Simulation summary

- Ge dangling bond backed by two Si and one Ge near the interface of SiO2 on relaxed Si0.5Ge0.5(001), 0.9 Å into the Si0.5Ge0.5 from interface 1, total charge +1, reaction: Ge-H + H in a bond of the channel → bare Ge + H2: HISS (remark: one path at one site in one model; the same calculation in HSE06 missed its lab check) reactant-state energy relative to the separated neutral dangling bond, H2 gas molecule and hole at the top of the Si0.5Ge0.5 valence band -0.60 eV, transition state energy (ETS) with respect to the isolated neutral DB, gaseous H2 and a hole at the Si0.5Ge0.5 valence band edge 0.75 eV, product-state energy referenced to the neutral dangling bond alone, gaseous H2 and a hole at the valence band edge of Si0.5Ge0.5 0.18 eV